Computed values

r2SCAN meta-GGA predicts that β′-MgAg has a ρ of 6.09 g cm⁻³, an E_hull (compound itself excluded from the hull) of -29 meV per atom, an atomisation energy per atom of 2.50 eV atom⁻¹ and a DOS(E_F) of 0.27 per eV per atom. As measured, it has a density of 6.05 g/cm³ (beta', single crystal, 250 K).
r2SCAN meta-GGA predicts that Sr₂Cu₃ (Cmcm, no. 63) has a B_0 of 33 GPa.
r2SCAN meta-GGA predicts that Sc2Rh6B (Fm-3m) has a ρ of 9.44 g cm⁻³, an E_hull (compound itself excluded from the hull) of -76 meV per atom, an atomisation energy per atom of 6.02 eV atom⁻¹ and a DOS(E_F) of 0.59 per eV per atom.
DD-RSH-CAM with spin-orbit coupling gives Na₂ZnSe₂ (Ibam, no. 72) a computed smallest vertical gap relative to the band gap E_g, both from DD-RSH-CAM of 0.00 eV.
r²SCAN+rVV10 gives Li₂ThTe₃ (C2/m, no. 12) a ρ of 5.92 g cm⁻³, an E_hull (compound itself excluded from the hull) of 6 meV per atom and an atomisation energy per atom of 4.12 eV atom⁻¹.
r2SCAN meta-GGA gives YNi₃ZnAl (P2/m, no. 10) a total magnetic moment per atom of 0.00 μB per atom.
r²SCAN+U predicts that the (102) surface of Y2Cu2O5 (Pna21) (remark: may be polar) has a surface energy per unit area of 1.22 J/m².
r2SCAN meta-GGA gives V4GaC2 (P63/mmc) a computed energy band gap of 0.00 eV.
G₀W₀@r²SCAN (with r²SCAN's spin-orbit coupling added) gives ordered In₁.₅Ga₀.₅O₃ (R3̄, no. 148) a computed E_g^dir (G0W0+SOC) of 3.41 eV and a smallest vertical gap minus band gap by single-shot GW including spin-orbit effects of 0.11 eV.
r²SCAN+rVV10 predicts that the C₂ONSF(3 0 2) surface (Pca2₁, no. 29) has a surface energy per unit area of 0.14 J/m².
the study of doping limits (r²SCAN, against HSE06's band edges) gives Pr2Pd2O7 (Fd-3m) an n-type doping limit (E_CBM − E_F) of -0.85 eV and a p-type dopability limit above the valence band edge of 0.19 eV.
r2SCAN meta-GGA predicts that TaSbO₄ (Pnna, no. 52) has a hole polaron level above the VBM of 1.39 eV and a hole self-trapping energy of 0.43 eV.